Computed values

Crystal  Space group  Theory  Average volume per atom [Å³/atom]
CaCoGe₂Ru  I4̄m2, tetragonal  r2SCAN+rVV10  17
Ag₂NiSi  P6₃/mmc, hexagonal  DFT (r2SCAN)  15